DFT results

Calculations on NpF4 (C2/c) with r²SCAN+U yield a number of electrons in occupied 6d states per Np atom of 1.1, a centroid of the occupied Np 6d PDOS (E_VBM = 0) of -4.43 eV, a number of electrons in occupied 5f states per Np atom of 3.5, a centroid of the occupied Np 5f PDOS (E_VBM = 0) of -0.80 eV, a number of electrons in occupied 2p states per F atom of 5.4 and a centroid of the occupied F 2p PDOS (E_VBM = 0) of -3.33 eV.
Calculations on K3La2ErSe6 (C2/m) with r²SCAN+rVV10 shifted to the HSE06 gap (remark: 4f levels left out) yield an E_onset (direct absorption, α = 1/μm) of 3.38 eV, a calculated absorption onset energy minus bandgap of 0.47 eV, an E_onset (direct absorption, α = 10/μm) of 3.52 eV, an absorption coefficient at 589 nm from direct transitions of 0.00 per μm and a limiting efficiency of a 0.5-micrometre-thick solar cell based on the direct absorption spectrum of 1.6 %.